Computed values

1. GaN, Si-for-N substitution, charge 0, spin 1/2, about C1 symmetry, nucleus: Ga with 3 N at 1.93 to 1.96 Å and 1 Si at 2.23 Å, 2.23 Å from the atom with the most spin: HSE ⁶⁹Ga quadrupolar coupling constant C_Q 11.9 MHz, asymmetry parameter η 0.75, site spin magnetisation (Voronoi-cell integration) 0.038 electrons, s-projected spin magnetization within the atom's PAW sphere 0.002 electrons, l = 1 component of the spin population in the atom's PAW sphere 0.018 electrons, d-orbital spin population in the atom's PAW sphere 0.008 electrons